Computed values

At the optB88-vdW level, the (010) surface of SiGe2N4 in P21/m (6.0 Å film) shows an E_vac − E_CBM of 4.93 eV.
According to LAK, a sheet of W2Se3Te in C2/m (2 layers) has an E_vac − E_CBM of 3.86 eV.
According to DFT-PBEsol, the (100) surface of RbTlO in P4/nmm (5.1 Å film) has an E_vac − E_CBM of 2.38 eV.
According to DFT-PBEsol, a (0001) slab of carbon dioxide (CO2) (approximately 8 Å thick, with Se on the outermost O sites) (remark: doubtful) has an E_vac − E_CBM of 3.56 eV.